Simulation summary

Compound & Case & Method & Remark & Molecular ΔE$_{ads}$ (negative for binding) [eV] \\
\hline
amorphous SiO2 with 4.1 OH per nm² & (ethylcyclopentadienyl)(pyrrolyl)ruthenium adsorbed on a full inhibitor layer of bis(dimethylamino)dimethylsilane (bound by SiMe2(NMe2)2 + H* → SiC4H12N* + C2H7N; 2.1 per nm²), less one molecule per cell,, 1.45 nm² cell & optB88-vdW//r²SCAN+rVV10 & not checked against measurements; one patch of a glass that a learned potential made; the reference layer relaxed to a lower form; the slab has a lower form & -1.37 \\
bare Ru(0001) & tetrakis(dimethylamido)hafnium adsorbed on a full inhibitor layer of trimethylamine (bound by NMe3 → C3H8N* + ½ H2; 3.2 per nm²), less one molecule per cell,, 1.57 nm² cell & rev-vdW-DF2//r²SCAN+rVV10 & not checked against measurements & -0.87 \\